Ba4Tl3InAs4 (#8) / HSE (remark: doubtful) / electron effective mass 0.65 electron masses
In7PAs6 (#160), +2% uniaxial strain along [11-20], other dimensions held / SCAN+rVV10 / computed band gap 0.00 eV
Au2Tl2I3Br5 (#1), +3% biaxial strain in the (001) plane / SCAN+rVV10 / computed smallest direct gap 0.929 eV
La3YSb4 (Cmmm) / vdW-DF2 / density of states within about 0.2 eV of the Fermi level 0.085 states/eV per atom
SrRu2O6 (#162), +1.6% biaxial strain in the (10-10) plane / r²SCAN / lowest optical phonon at the zone centre (negative if imaginary) 104.0 cm⁻¹
NaRbBi2Se4 (#5) / GGA-PBEsol (remark: doubtful) / static dielectric constant 30.1
La2TaNbS8 (#5) / HSE / hole mass (harmonic mean over directions) 0.463 m_e
SeOF2 (#1) / LMBJ / computed smallest direct gap 5.146 eV
AgNi2Ga (#123) / GGA-PBEsol / computed band gap 0.00 eV
Cd2Mg2SeTe3 (#156), +3% shear strain between [1-100] and [11-20] / HISS+SOC / computed smallest direct gap 2.040 eV
NiPSe (#31) / GGA-PBEsol / volume 15.4 Å³ per atom
NbV2SiC4 (#156) / GGA-PBEsol / bulk modulus 212 GPa
IrPtRh2 (#10) / BLYP (remark: doubtful: it includes the strain energy of another functional's geometry) / energy of mixing from IrRh and PtRh in the R-3m structure 27.19 meV/atom
CdZnSeTe (#156) / PET-OMat-S (machine-learned potential) / lowest optical phonon at the zone centre (negative if imaginary) 17.76 cm⁻¹
CoNiTe2O2 (#99) / GGA-PBEsol / volume 17.3 Å³ per atom
Zr6Cr3Ir2Pd (#65) / SevenNet-0 (machine-learned potential) (remark: without LO-TO splitting) / highest zone-center phonon 253 cm⁻¹
Y6SnGeC2 (#225) / optB88-vdW / density of states within about 0.4 eV of the Fermi level 0.424 states/eV per atom / highest zone-centre vibration of the computed cell 498.7 cm⁻¹
AcCuOTe (#129) / GGA-PBEsol / formation energy -1.89 eV per atom
SrMgZn2H4F4 (#65) / mBEEF / computed band gap 3.86 eV
MgIn3 (#221) / PBEsol+SOC / density of states within about 0.2 eV of the Fermi level 0.383 states/eV per atom
LiAg2SO4F (#111) / optB86b-vdW / volume 12.8 Å³ per atom
rhombohedral LaGaO3 (#167), +1.2% biaxial strain in the (0001) plane / GGA-PBEsol (remark: without LO-TO splitting) / highest zone-center phonon 675 cm⁻¹
Pb4SSe2Te (#160) / optB88-vdW (remark: doubtful) / electron effective mass 0.14 electron masses
Y4AgAl3 (I4/mmm) / HSE (remark: without LO-TO splitting) / highest zone-center phonon 269 cm⁻¹
Mg2Hg5STe6 (#160) / GGA-PBEsol / volume 32.7 Å³ per atom
AgSO4 (#2), +1.5% biaxial strain in the (010) plane / r²SCAN / volume 13.9 Å³ per atom
Y3Se2SF3 (#155) / WC / volume 17.2 Å³ per atom
Ta2B (#160) / r²SCAN / resistivity times mean free path, ρλ (along c) 58.52 10⁻¹⁶ Ω m²
In2GaAlP3Sb (#8), +2% biaxial strain in the (001) plane / GGA-PBEsol (remark: without LO-TO splitting) / highest zone-center phonon 371 cm⁻¹
Au2MgSiO4 (#12) / MACE-MPA-0+D3(BJ) (machine-learned potential) / shear modulus (Hill average) 66.81 GPa / Young's modulus (Hill average) 175.9 GPa / Poisson's ratio (Hill average) 0.317 / longitudinal speed of sound in a polycrystal 5.152 km/s / transverse speed of sound in a polycrystal 2.669 km/s / elastic Debye temperature 396.5 K
BeCd2ZnTe4 (#160) / r2SCAN+D3(BJ) / electron effective mass 0.13 electron masses
BeCu2SiTe4 (#82) / GGA-PBEsol / lowest optical phonon at the zone centre (negative if imaginary) 61.00 cm⁻¹ / mean lattice thermal conductivity at 300 K 12.98 W/(m K) / lattice thermal conductivity across the c axis at 300 K 13.13 W/(m K) / lattice thermal conductivity along the c axis at 300 K 12.67 W/(m K) / mean lattice thermal conductivity at 300 K with a single isotope of each element 13.44 W/(m K)